Within PET-MAD, by classical dynamics, CsAgI2 (space group I4/mcm) (element: Ag, temperature: 400, vacancies: 2) (remark: an upper limit) is found to have a log10 of the Ag tracer diffusion coefficient (or its upper bound) at 400 K with 2% Ag vacancies, from MD with a universal interatomic potential of -6.47 cm²/s and a log₁₀ σ_Ag (ionic, 400 K, 2% of Ag sites vacant, universal-potential MD, value or upper limit) of -2.04 S/cm.